Relaxed structures from a DFT study of In on Hf's site near the interface of amorphous HfO2 on amorphous InGaZn4O7

They can include metastable forms and reference structures, such as a clean host or a free molecule. Learned potentials proposed many of the starting structures, and made any amorphous part.

A periodic cell (Ga11Hf39In12O157Zn44, net moment 1 μB), relaxed in r2SCAN:
263
Lattice="11 0 0 0 11 0 0 0 26.5684" pbc="T T T"
O 3.09 6.523 0.496
O 10.988 7.042 0.696
In 1.546 2.641 0.837
O 6.52 8.915 0.843
Zn 10.991 10.956 0.907
O 9.69 9.515 1.003
Zn 7.399 7.188 1.132
Zn 2.812 8.375 1.144
O 1.836 10.033 1.074
O 6.182 5.647 1.248
O 1.468 4.607 1.405
Zn 5.929 1.9 1.473
O 5.307 0.038 1.553
In 7.862 10.467 1.573
Zn 3.35 0.147 1.882
Zn 4.375 5.971 1.88
O 10.843 1.681 1.976
Zn 10.158 7.933 2.245
O 7.768 1.442 2.317
O 2.627 1.875 2.461
O 5.333 3.369 2.577
O 4.139 7.865 2.647
Zn 5.452 9.218 2.562
O 8.852 4.151 2.677
Zn 6.888 4.455 2.677
Ga 9.261 2.382 2.754
O 8.392 7.291 2.826
Zn 1.437 5.231 3.191
O 3.43 5.501 3.595
O 7.027 9.936 3.567
Zn 0.958 1.857 3.677
In 3.687 3.263 3.748
O 0.078 6.5 3.709
O 3.97 10.544 3.846
O 10.277 9.162 3.965
In 8.997 5.722 4.146
Zn 5.744 0.273 4.323
O 1.665 3.569 4.388
Ga 3.681 7.192 4.391
O 9.935 1.87 4.486
Zn 8.199 8.714 4.506
O 7.029 4.902 4.612
O 2.192 8.364 4.586
Zn 10.129 10.944 4.702
Ga 0.413 7.937 4.822
O 4.969 2.071 5.011
O 1.284 0.333 5.055
Ga 2.756 10.076 5.099
Zn 6.316 3.374 5.466
O 5.054 7.466 5.561
O 8.218 7.199 5.701
Zn 0.953 4.656 5.915
O 9.962 4.933 5.872
Zn 9.511 3.035 6.09
Zn 6.458 6.167 6.074
O 8.871 10.393 6.085
O 6 10.861 6.309
O 2.206 6.002 6.439
Ga 1.161 1.337 6.634
O 0.025 7.913 6.603
O 7.721 2.414 6.709
Zn 5.342 9.004 6.726
Zn 4.636 1.265 6.75
O 3.375 9.654 6.811
Ga 7.656 0.499 6.919
O 0.395 2.961 6.915
O 5.324 4.538 6.871
In 9.415 6.547 7.342
O 2.82 1.193 7.42
Zn 10.143 9.552 7.364
Zn 3.645 5.238 7.476
O 0.107 0.253 7.698
Zn 1.819 7.472 7.695
O 7.613 5.492 7.995
O 6.315 8.318 8.313
In 6.562 3.634 8.409
Ga 2.663 10.435 8.429
O 5.228 1.995 8.475
O 7.682 0.241 8.729
Zn 0.634 3.867 8.708
O 10.698 5.572 8.725
O 9.377 8.377 8.761
O 1.478 9.039 8.816
O 2.59 4.103 8.914
O 3.485 6.855 8.874
Zn 3.302 2.317 9.202
Ga 0.235 0.898 9.434
Zn 4.616 8.33 9.431
Zn 5.74 0.531 9.617
In 6.721 6.429 9.618
O 4.197 10.228 9.568
O 2.032 0.714 9.826
O 10.68 2.571 9.81
In 7.685 9.319 9.8
O 5.354 4.844 10.035
In 10.95 8.931 10.311
Zn 8.279 1.309 10.44
O 7.374 3.071 10.396
O 10.093 10.865 10.389
In 3.304 5.46 10.459
Ga 10.28 5.887 10.468
O 6.046 7.977 10.842
O 8.429 6.084 10.879
O 4.078 2.047 11.024
O 0.541 7.088 11.052
O 6.898 10.962 11.091
Zn 5.585 3.295 11.358
O 8.939 8.846 11.501
In 3.331 10.937 11.513
Zn 8.417 4.219 11.626
O 10.419 4.512 11.712
Zn 10.764 2.583 11.777
O 1.584 9.742 11.903
O 2.286 4.542 12.072
O 3.722 6.846 12.105
Zn 2.063 7.902 12.165
O 9.085 1.553 12.326
Zn 9.416 10.586 12.278
Zn 2.745 2.613 12.394
Zn 8.319 7.356 12.542
Ga 5.17 7.918 12.581
O 4.728 9.711 12.571
O 1.019 1.756 12.961
Zn 6.4 10.748 12.955
Zn 0.569 5.393 13.068
O 5.14 3.964 13.153
O 3.721 0.901 13.448
O 6.566 7.002 13.404
O 8.17 4.048 13.547
Zn 3.48 5.073 13.597
Zn 1.053 10.805 13.684
O 6.549 1.578 13.803
O 1.397 7.062 13.768
Ga 8.286 2.221 13.92
Zn 6.472 5.058 13.945
O 9.563 6.607 13.857
O 10.225 9.915 13.906
O 7.209 9.573 14.297
O 2.938 3.158 14.389
Zn 10.75 8.054 14.355
O 10.934 4.197 14.604
Zn 4.08 10.227 14.585
Hf 4.806 2.208 14.672
O 4.547 8.182 14.705
O 2.192 9.665 14.849
Hf 1.123 2.615 14.98
O 9.358 1.483 15.229
Hf 9.26 5.17 15.285
O 3.13 5.712 15.412
Hf 2.603 7.668 15.399
Hf 8.795 10.272 15.427
Hf 6.546 7.824 15.528
O 1.009 0.784 15.621
O 7.259 5.848 15.575
O 4.761 0.659 16.022
O 5.098 3.73 16.033
O 8.492 8.299 16.131
O 8.174 3.674 16.212
O 0.675 7.88 16.16
O 7.546 0.426 16.555
O 10.288 9.924 16.707
O 1.831 3.24 16.797
Hf 1.343 10.195 16.877
O 9.757 5.946 17.043
O 5.422 6.589 17.001
O 5.903 9.098 17.023
Hf 3.373 4.588 17.092
O 2.956 8.757 17.137
Hf 8.719 2.022 17.311
Hf 6.624 4.724 17.354
Hf 10.158 7.92 17.516
Hf 5.847 0.061 17.65
O 1.972 0.606 18.121
O 10.255 3.433 18.087
Hf 4.492 7.927 18.171
O 2.968 6.217 18.263
O 10.172 0.958 18.362
O 7.312 2.973 18.416
Hf 0.937 2.223 18.515
O 4.905 4.316 18.45
O 7.69 5.849 18.734
O 0.516 9.198 18.682
O 8.811 8.644 18.945
O 7.523 0.431 19.01
O 4.711 9.903 18.978
Hf 9.576 5.077 19.141
O 0.163 6.575 19.093
O 5.108 1.52 19.168
O 2.343 3.784 19.154
Hf 9.28 10.597 19.653
O 5.6 7.433 19.849
Hf 4.257 3.253 20.023
Hf 1.803 5.666 19.995
Hf 7.638 7.625 20.274
Hf 7.25 2.092 20.422
O 0.739 1.944 20.531
O 8.708 3.661 20.5
Hf 1.138 8.929 20.506
Hf 4.425 0.064 20.558
O 2.745 7.569 20.561
O 0 4.617 20.71
O 2.466 10.395 20.822
O 9.003 1.168 20.946
O 9.017 6.391 20.893
O 5.924 3.585 21.085
O 3.493 4.863 21.122
O 10.771 10.311 21.116
O 3.444 1.757 21.23
O 8.099 9.502 21.189
O 6.184 0.606 21.467
Hf 10.168 2.743 21.535
Hf 4.584 7.545 21.652
O 4.847 9.527 21.843
O 0.096 7.82 21.949
Hf 1.754 0.868 22.059
O 6.677 7.745 22.248
O 1.475 5.823 22.279
Hf 10.25 5.867 22.412
O 4.952 5.713 22.57
Hf 6.709 10.009 22.632
O 7.611 2.571 22.733
O 1.739 2.992 22.919
O 10.905 1.174 23.021
Hf 6.531 4.205 23.039
Hf 2.953 4.532 23.093
Hf 10.111 10.104 23.109
O 10.283 3.929 23.209
O 1.324 9.693 23.203
O 8.191 5.602 23.33
O 3.514 7.821 23.359
O 8.318 -0.001 23.504
Hf 1.527 7.607 23.483
O 4.68 3.461 23.669
O 9.118 8.431 23.839
O 2.644 0.731 23.919
Hf 7.438 7.296 24.262
O 5.675 0.645 24.361
O 10.877 6.56 24.419
O 6.311 9.021 24.508
Hf 0.491 2.51 24.588
O 2.507 5.787 24.63
Hf 7.722 1.555 24.663
Zn 9.195 4.21 24.948
O 5.875 6.043 24.924
Hf 4.081 1.97 24.956
O 7.307 3.675 25.003
O 9.535 2.111 25.143
O 10.712 10.082 25.089
In 4.138 7.106 25.258
O 1.42 8.233 25.445
Hf 2.015 10.324 25.359
O 2.412 3.108 25.481
Hf 10.191 8.221 25.727
O 0.008 4.163 25.782
O 8.421 7.17 26.026
O 3.872 9.017 25.986
Hf 5.532 10.305 26.022
O 0.945 1.048 26.088
O 3.673 0.423 26.216
O 7.352 0.371 26.296
Zn 6.038 4.48 26.258
Hf 1.185 5.763 26.306
O 5.229 2.733 26.418

A periodic cell (Ga11Hf39In12O157Zn44, charge +1), relaxed in r2SCAN:
263
Lattice="11 0 0 0 11 0 0 0 26.5684" pbc="T T T"
O 4.294 8.636 0.41
O 0.069 7.255 0.584
O 2.804 6.445 0.678
In 1.5 2.512 0.832
Zn 2.153 8.287 0.934
O 6.804 9.063 0.859
O 9.705 9.541 0.852
Zn 0.109 10.87 0.989
Zn 7.297 7.178 1.119
Zn 5.919 1.868 1.411
O 1.215 4.458 1.448
O 6.124 5.622 1.355
O 5.168 0.072 1.502
O 1.748 9.998 1.538
In 8.026 10.599 1.552
O 4.397 8.152 1.816
Zn 4.33 6.113 1.88
O 10.855 1.62 1.997
Zn 3.309 10.979 2.094
Zn 10.144 7.992 2.187
O 7.811 1.51 2.302
O 2.647 1.821 2.467
O 5.426 3.284 2.614
Zn 5.623 9.382 2.571
O 8.896 4.182 2.681
Zn 6.917 4.464 2.708
Ga 9.319 2.424 2.759
O 8.417 7.316 2.792
Zn 1.491 5.252 3.123
O 3.466 5.618 3.586
O 7.126 10.052 3.599
Zn 1.012 1.853 3.688
In 3.738 3.232 3.69
O 0.123 6.525 3.665
O 10.312 9.198 3.917
O 4.105 10.429 3.934
In 9.052 5.756 4.125
Zn 5.818 0.32 4.398
O 1.764 3.589 4.368
O 10.011 1.901 4.493
Zn 8.252 8.752 4.498
O 7.106 4.902 4.647
O 2.281 8.275 4.558
Zn 10.182 10.967 4.711
Ga 0.453 7.977 4.756
O 4.999 2.068 5.031
Ga 3.457 6.83 5.011
O 1.363 0.29 5.057
Ga 2.82 9.985 5.125
Zn 6.356 3.372 5.454
O 5.074 7.408 5.621
O 8.293 7.228 5.679
Zn 1.014 4.646 5.863
O 10.049 4.964 5.861
Zn 9.566 3.065 6.092
Zn 6.544 6.162 6.107
O 8.926 10.387 6.083
O 2.393 6.004 6.357
O 6.034 10.853 6.366
Ga 1.222 1.331 6.618
O 0.147 7.923 6.569
O 7.778 2.416 6.704
Zn 5.37 8.992 6.742
Zn 4.695 1.297 6.782
Ga 7.716 0.495 6.929
O 0.493 2.983 6.888
O 5.353 4.518 6.867
O 3.348 9.52 6.861
In 9.475 6.584 7.331
O 2.874 1.143 7.411
Zn 10.234 9.564 7.373
Zn 3.739 5.201 7.631
O 0.107 0.312 7.675
Zn 1.893 7.587 7.705
O 7.641 5.528 7.958
O 6.341 8.322 8.327
In 6.614 3.647 8.399
O 5.254 2.024 8.5
Ga 2.689 10.457 8.451
O 7.715 0.266 8.737
Zn 0.644 3.877 8.695
O 10.753 5.603 8.706
O 9.419 8.391 8.737
O 1.444 9.123 8.831
O 2.604 4.129 8.926
O 3.458 6.891 8.859
Zn 3.324 2.337 9.221
Ga 0.247 0.925 9.423
Zn 4.642 8.346 9.458
Zn 5.752 0.554 9.64
In 6.753 6.452 9.61
O 4.209 10.245 9.582
O 2.047 0.769 9.824
O 10.677 2.6 9.784
In 7.716 9.342 9.791
O 5.336 4.898 9.991
In 10.958 8.963 10.35
Zn 8.285 1.358 10.418
O 7.383 3.131 10.387
Ga 10.316 5.921 10.45
O 10.103 10.894 10.373
In 3.287 5.514 10.495
O 6.068 7.997 10.846
O 8.462 6.126 10.854
O 4.099 2.084 11.031
O 0.583 7.112 11.04
O 6.923 10.984 11.089
Zn 5.588 3.359 11.347
O 8.957 8.869 11.489
In 3.328 10.975 11.526
Zn 8.437 4.274 11.627
O 10.438 4.553 11.699
Zn 10.779 2.627 11.753
O 1.576 9.789 11.908
O 2.288 4.584 12.092
O 3.723 6.91 12.079
Zn 2.075 7.959 12.19
Zn 9.408 10.639 12.249
O 9.088 1.611 12.283
Zn 2.758 2.652 12.394
Zn 8.319 7.389 12.544
Ga 5.18 7.953 12.585
O 4.724 9.742 12.566
O 1.023 1.812 12.945
Zn 6.386 10.784 12.943
O 5.143 4.016 13.141
Zn 0.553 5.449 13.081
O 3.712 0.932 13.445
O 6.567 7.025 13.403
O 8.18 4.108 13.541
Zn 3.485 5.096 13.625
Zn 1.044 10.857 13.688
O 6.546 1.618 13.771
O 1.393 7.113 13.778
Ga 8.277 2.279 13.863
O 9.569 6.656 13.863
O 10.209 9.965 13.869
Zn 6.481 5.086 13.962
Zn 10.752 8.12 14.345
O 7.174 9.588 14.275
O 2.949 3.191 14.389
O 10.921 4.256 14.619
Zn 4.081 10.257 14.596
Hf 4.808 2.226 14.671
O 4.53 8.203 14.697
O 2.189 9.708 14.862
Hf 1.124 2.676 14.963
O 9.327 1.524 15.172
Hf 9.277 5.256 15.334
O 3.111 5.749 15.419
Hf 2.589 7.707 15.424
Hf 8.752 10.318 15.374
Hf 6.513 7.844 15.532
O 0.989 0.839 15.582
O 7.261 5.891 15.597
O 4.765 0.681 16.007
O 5.097 3.761 16.015
O 8.476 8.339 16.111
O 8.191 3.75 16.205
O 0.657 7.935 16.164
O 7.539 0.458 16.537
O 10.26 9.99 16.627
O 1.815 3.3 16.786
Hf 1.321 10.268 16.862
O 5.378 6.578 17.008
O 5.875 9.103 17.01
Hf 3.375 4.612 17.094
O 9.82 6.022 17.109
Hf 8.727 2.068 17.214
O 2.918 8.783 17.176
Hf 6.595 4.712 17.359
Hf 10.111 8.025 17.478
Hf 5.848 0.069 17.66
O 10.239 3.511 18.047
O 1.945 0.697 18.072
Hf 4.467 7.922 18.197
O 10.15 1.028 18.289
O 7.237 2.858 18.317
O 2.951 6.218 18.266
Hf 0.902 2.302 18.494
O 4.876 4.267 18.476
O 7.679 5.791 18.711
O 0.352 9.382 18.656
O 8.753 8.669 18.922
O 7.491 0.285 19.009
O 4.73 9.883 18.97
O 5.095 1.494 19.205
O 2.304 3.799 19.188
Hf 9.552 5.107 19.158
O 0.253 6.834 19.302
Hf 9.357 10.611 19.564
O 5.65 7.433 19.832
Hf 1.841 5.681 20.031
Hf 4.178 3.237 20.07
Hf 7.195 1.992 20.31
Hf 7.655 7.718 20.316
O 8.637 3.63 20.365
Hf 1.074 8.776 20.392
O 0.62 1.996 20.503
O 2.774 7.576 20.525
O 2.389 10.318 20.558
Hf 4.352 10.979 20.551
O 10.927 4.665 20.722
O 8.972 1.119 20.855
O 8.959 6.399 20.921
O 5.881 3.425 21.103
O 10.875 10.346 21.057
O 3.32 1.68 21.158
O 3.545 5.002 21.157
O 8.346 9.518 21.297
O 6.154 0.522 21.441
Hf 10.005 2.746 21.546
Hf 4.67 7.399 21.661
Hf 1.581 0.73 21.817
O 4.691 9.459 21.903
O 10.926 7.994 22.104
O 6.692 8.005 22.194
O 1.367 5.975 22.279
Hf 10.21 5.887 22.422
O 5.715 5.898 22.627
O 7.828 2.555 22.663
Hf 6.563 10.05 22.74
Hf 9.869 9.895 22.844
O 1.705 3.268 22.93
O 10.845 1.136 22.953
Hf 6.506 4.095 22.966
O 1.672 9.696 22.998
Hf 2.926 4.704 23.106
O 10.271 3.944 23.187
O 3.496 7.25 23.287
O 8.261 5.521 23.439
Hf 1.502 7.693 23.513
O 4.594 3.497 23.623
O 8.263 10.905 23.556
O 2.413 1.009 23.745
O 8.796 8.329 23.839
Hf 7.096 7.09 24.12
O 5.713 0.618 24.251
Hf 0.514 2.497 24.467
O 10.92 6.724 24.543
Hf 7.755 1.557 24.607
O 6.005 8.913 24.566
O 10.817 9.662 24.722
Hf 4.056 1.913 24.85
O 2.353 5.674 24.804
Zn 9.1 4.177 24.876
Hf 1.852 10.467 24.941
O 7.16 3.595 24.968
O 9.535 2.094 25.09
O 5.675 6.085 25.265
In 3.929 7.098 25.434
O 2.195 8.458 25.353
O 2.375 2.935 25.565
O 10.918 4.101 25.726
Hf 9.819 8.138 25.652
O 3.664 0.009 25.775
O 0.821 0.905 26.006
O 8.201 6.998 25.952
Hf 5.603 10.257 26.076
O 7.261 0.477 26.314
Zn 5.901 4.429 26.29
Hf 1.025 5.632 26.349
O 5.065 2.658 26.397

A periodic cell (Ga11Hf39In12O157Zn44, charge -1), relaxed in r2SCAN:
263
Lattice="11 0 0 0 11 0 0 0 26.5684" pbc="T T T"
O 4.429 8.632 0.144
O 10.915 7.114 0.557
O 2.876 6.465 0.743
In 1.472 2.523 0.85
O 6.82 8.995 0.897
O 9.736 9.514 0.883
Zn 7.333 7.122 1.094
Zn 0.175 10.796 1.052
O 6.165 5.57 1.317
Zn 2.84 8.379 1.307
Zn 5.902 1.808 1.421
O 1.239 4.469 1.496
O 1.864 9.978 1.528
O 5.174 10.995 1.525
In 8.011 10.547 1.565
Zn 4.396 6.039 1.927
O 10.856 1.58 2.033
Zn 3.334 0.062 2.168
Zn 10.164 7.943 2.178
O 7.799 1.466 2.309
Zn 5.558 9.162 2.441
O 2.628 1.87 2.486
O 5.398 3.248 2.594
O 8.887 4.14 2.681
Zn 6.91 4.391 2.695
Ga 9.301 2.379 2.772
O 8.42 7.263 2.783
O 4.279 7.834 2.845
Zn 1.492 5.204 3.218
O 3.458 5.455 3.642
O 7.06 9.974 3.568
Zn 0.988 1.853 3.717
In 3.732 3.233 3.745
O 0.113 6.511 3.669
O 10.266 9.177 3.92
O 3.986 10.596 4.027
In 9.041 5.718 4.121
Zn 5.792 0.235 4.371
Zn 8.197 8.676 4.415
O 9.951 1.887 4.515
O 1.719 3.536 4.456
Ga 3.702 7.131 4.511
O 7.08 4.894 4.629
O 2.21 8.345 4.615
Zn 10.132 10.946 4.708
Ga 0.414 7.957 4.777
O 5.022 2.067 5.039
O 1.266 0.305 5.098
Ga 2.737 10.043 5.181
Zn 6.351 3.374 5.469
O 8.262 7.212 5.671
O 5.042 7.394 5.732
Zn 1.012 4.675 5.931
O 10.017 4.957 5.869
Zn 9.541 3.065 6.102
Zn 6.521 6.152 6.101
O 8.904 10.432 6.118
O 2.277 6.051 6.399
O 6.013 10.854 6.38
Ga 1.176 1.351 6.649
O 0.063 7.952 6.577
O 7.753 2.435 6.742
Zn 4.663 1.296 6.765
Zn 5.358 9.002 6.761
Ga 7.681 0.518 6.945
O 0.425 2.981 6.94
O 5.343 4.513 6.885
O 3.321 9.542 6.893
In 9.456 6.58 7.323
O 2.845 1.161 7.419
Zn 10.176 9.574 7.367
Zn 3.693 5.29 7.474
Zn 1.936 7.603 7.604
O 0.137 0.272 7.731
O 7.621 5.537 7.975
In 6.582 3.656 8.415
O 6.347 8.354 8.359
O 5.238 2.015 8.499
Ga 2.662 10.458 8.469
Zn 0.646 3.893 8.72
O 10.68 5.576 8.733
O 7.707 0.276 8.758
O 9.401 8.397 8.761
O 2.603 4.135 8.91
O 3.516 6.894 8.872
O 1.484 9.061 8.857
Zn 3.322 2.351 9.208
Ga 0.244 0.928 9.457
Zn 4.632 8.366 9.468
Zn 5.748 0.553 9.634
In 6.727 6.466 9.611
O 4.201 10.259 9.599
O 2.045 0.765 9.847
O 10.676 2.6 9.816
In 7.707 9.348 9.81
O 5.358 4.885 10.036
In 10.954 8.946 10.319
Zn 8.278 1.352 10.436
O 7.377 3.115 10.401
O 10.108 10.883 10.401
In 3.303 5.502 10.454
Ga 10.275 5.919 10.467
O 8.425 6.123 10.88
O 6.053 7.998 10.871
O 4.086 2.092 11.037
O 0.535 7.107 11.08
O 6.907 10.989 11.104
Zn 5.585 3.346 11.365
O 8.941 8.868 11.507
In 3.329 10.978 11.533
Zn 8.41 4.268 11.636
O 10.411 4.551 11.719
Zn 10.762 2.628 11.778
O 1.584 9.781 11.919
O 2.282 4.589 12.07
O 3.717 6.881 12.106
Zn 2.068 7.944 12.179
O 9.081 1.596 12.308
Zn 9.412 10.625 12.264
Zn 2.744 2.663 12.386
Zn 8.301 7.388 12.553
Ga 5.167 7.945 12.597
O 4.717 9.738 12.585
O 1.02 1.808 12.952
Zn 6.382 10.78 12.956
Zn 0.56 5.448 13.065
O 5.139 4.009 13.158
O 6.555 7.02 13.424
O 3.711 0.932 13.456
O 8.168 4.097 13.554
Zn 3.478 5.119 13.602
Zn 1.05 10.848 13.687
O 6.539 1.617 13.787
O 1.395 7.107 13.781
Ga 8.274 2.268 13.888
O 9.557 6.652 13.868
O 10.214 9.958 13.887
Zn 6.47 5.081 13.982
Zn 10.749 8.107 14.347
O 7.18 9.586 14.281
O 2.943 3.199 14.378
O 10.927 4.251 14.611
Zn 4.077 10.259 14.605
Hf 4.799 2.238 14.675
O 4.528 8.203 14.711
O 2.188 9.702 14.866
Hf 1.127 2.674 14.972
O 9.339 1.522 15.192
Hf 9.273 5.237 15.323
O 3.116 5.744 15.421
Hf 2.59 7.701 15.428
Hf 8.758 10.307 15.391
Hf 6.518 7.842 15.541
O 0.996 0.834 15.582
O 7.263 5.884 15.607
O 4.758 0.689 16.015
O 5.1 3.763 16.029
O 8.477 8.333 16.117
O 8.188 3.734 16.21
O 0.659 7.926 16.161
O 7.531 0.465 16.523
O 10.264 9.977 16.646
O 1.827 3.299 16.787
Hf 1.323 10.265 16.867
O 5.386 6.587 17.007
O 5.877 9.114 17.009
Hf 3.38 4.624 17.114
O 9.811 6.007 17.084
Hf 8.725 2.058 17.242
O 2.918 8.793 17.172
Hf 6.609 4.721 17.376
Hf 10.13 7.997 17.494
Hf 5.845 0.084 17.664
O 1.95 0.693 18.076
O 10.247 3.505 18.052
Hf 4.469 7.931 18.194
O 10.172 1.022 18.286
O 7.249 2.892 18.338
O 2.958 6.236 18.266
Hf 0.909 2.302 18.506
O 4.889 4.288 18.488
O 7.698 5.823 18.721
O 0.385 9.349 18.658
O 8.763 8.676 18.909
O 7.517 0.331 18.983
O 4.73 9.896 18.968
O 5.092 1.506 19.192
O 2.318 3.813 19.18
Hf 9.582 5.115 19.17
O 0.22 6.772 19.233
Hf 9.361 10.613 19.577
O 5.653 7.435 19.806
Hf 4.193 3.253 20.086
Hf 1.824 5.674 20.059
Hf 7.218 2.019 20.333
Hf 7.671 7.697 20.292
O 8.657 3.654 20.38
Hf 1.111 8.818 20.412
O 0.644 2.013 20.508
O 2.769 7.579 20.53
O 2.41 10.345 20.587
Hf 4.372 10.997 20.559
O 10.954 4.663 20.723
O 8.996 1.143 20.841
O 8.985 6.409 20.933
O 5.892 3.432 21.112
O 10.888 10.373 21.053
O 3.346 1.696 21.181
O 3.551 5.003 21.158
O 8.358 9.53 21.268
O 6.176 0.537 21.416
Hf 10.026 2.765 21.567
Hf 4.696 7.39 21.647
Hf 1.593 0.758 21.856
O 4.72 9.461 21.884
O 6.715 8.002 22.148
O 10.981 7.994 22.052
O 1.391 5.95 22.279
Hf 10.212 5.919 22.479
O 5.758 5.887 22.55
O 7.843 2.557 22.651
Hf 6.614 10.049 22.704
O 10.85 1.179 22.943
O 1.734 3.253 22.943
Hf 9.909 9.874 22.854
Hf 6.534 4.095 22.995
O 1.626 9.719 23.015
Hf 2.944 4.701 23.126
O 10.305 3.963 23.202
O 3.541 7.257 23.282
O 8.275 5.495 23.448
Hf 1.551 7.692 23.499
O 8.301 10.903 23.536
O 4.614 3.506 23.63
O 2.38 1 23.783
O 8.877 8.262 23.751
Hf 7.112 7.094 24.091
O 5.729 0.626 24.215
Hf 0.547 2.488 24.495
O 10.939 6.72 24.475
O 6.149 8.946 24.489
Hf 7.763 1.514 24.645
O 2.394 5.673 24.821
O 10.757 9.724 24.751
Hf 4.071 1.897 24.852
Zn 9.146 4.148 24.902
O 7.2 3.563 24.978
Hf 1.845 10.431 25.007
O 9.556 2.096 25.097
O 5.695 6.034 25.174
O 2.088 8.423 25.325
In 3.946 7.103 25.452
O 2.401 2.919 25.591
Hf 9.859 8.117 25.635
O 10.986 4.109 25.748
O 3.668 0.04 25.763
O 8.193 7.045 25.906
Hf 5.558 10.175 26.05
O 0.828 0.891 26.059
O 7.286 0.415 26.311
Zn 5.913 4.407 26.262
O 5.105 2.621 26.387
Hf 1.091 5.663 26.423
